Task: estimate the ωB97M-V/SMD//B3LYP-D4 with 12 explicit outer waters result for the monoanion [NbO(H₃SiO₄)(OH)₃(H₂O)]⁻ in water solution (octahedral, singlet, ligand bound by 1 O, protonated at O ×3; ligand, in any protonation state: silicate).
Answer: Σq_IAO(outer H2O) -0.13 e